At the HSE level, a (010)-oriented Ga5 P2 Sb3 surface [Imm2] (t_film = 10.3 Å) shows a specific surface energy of 0.52 J m-2.

At the vdW-DF2 level, the (001) surface of Na2Li2HfO4 [C2/m] (18.4 Å film) (remark: doubtful: it includes the strain energy of another functional's geometry) shows a specific surface energy of 0.55 J m-2.